Computed values

crystal & system & theory & remark & quadrupolar coupling constant C$_{Q}$ for nitrogen-14 [MHz] & Voronoi atomic spin population ρ [electrons] \\
\hline
aluminium nitride (AlN) & (C$_{N}$–Mg$_{Al}$) defect complex, charge 0, spin 1, about Cs symmetry, nucleus: N with 3 Al at 1.84 to 1.87 Å and 1 Mg at 1.99 Å, 3.33 Å from the atom with the most spin, mean of 2 alike & r²SCAN on HSE06 geometries & the ground state is unsure & -0.43 & 0.048 \\
cubic BN & Zn on B's site, charge 0, spin 1/2, about C3v symmetry, nucleus: N with 4 B at 1.55 to 1.57 Å, 5.36 Å from the atom with the most spin, mean of 3 alike & r²SCAN on HSE06 geometries & - & -0.27 & 0.015 \\